rhombohedral ordered Mg0.75Zn0.25Te (R-3m, rhombohedral); PET-OMat-S (machine-learned potential); average volume per atom 26.1 Å³/atom
orthorhombic Co2Cu2Al intermetallic (Imm2, orthorhombic), -1.5% uniaxial strain along [100]; DFT (PBEsol); average volume per atom 11.3 Å³/atom
tetragonal ordered Hf0.25Zr0.75O2 (P-42m, tetragonal), +2% biaxial strain in the (001) plane, other dimensions held; DFT-LDA; strain-induced change in total energy 14.08 meV/atom; ⟨σ∥⟩ (tension positive) 9.037 GPa
trigonal ZrTa2C3 (zirconium tantalum carbide) (P-3m1, trigonal), +1.6% uniaxial strain along [0001]; PET-OMAD-S (machine-learned potential); minimum optical phonon frequency ω_min at the Γ point (imaginary modes negative) 103.8 cm^-1